{"compound": "2H-molybdenum diselenide", "system": "Br-on-Se substitution", "method": "DFT-HSE06", "shortest Br–Mo separation, defect charge 0 [angstrom]": 2.58, "off-centre displacement of the Br atom at charge 0 [angstrom]": 0.12, "shortest Br–Mo separation, defect charge -1 [angstrom]": 2.66, "off-centre displacement of the Br atom at charge -1 [angstrom]": 0.15}